DFT results

* gas-phase reaction BH2(NHMe) → BH3 + HN=CH2: PBE0-D3(BJ) magnitude of the transition state's imaginary frequency 434 cm-1, C-H distance in the transition state (breaking bond) 2.167 Å, B-N distance in the transition state (breaking bond) 1.711 Å, B-H distance in the transition state (forming bond) 1.232 Å
* the gas-phase reaction AlF3 + H2O → AlF2(OH) + HF: PBE0-D3(BJ) magnitude of the transition state's imaginary frequency 47 cm-1, O-H distance in the transition state (breaking bond) 1.696 Å, Al-F distance in the transition state (breaking bond) 3.281 Å, F-H distance in the transition state (forming bond) 0.940 Å, Al-O distance in the transition state (forming bond) 1.696 Å